PET-OMat-S (machine-learned potential) run on GaAlNP [Pmm2] finished: lowest optical-branch frequency at the BZ center (negative for an imaginary mode) = 150.7 cm^-1
MACE-MPA-0 (machine-learned potential) run on c-BP, biaxial ε∥ = -3%, (001) plane finished: lowest optical-branch frequency at the BZ center (negative for an imaginary mode) = 514.2 cm^-1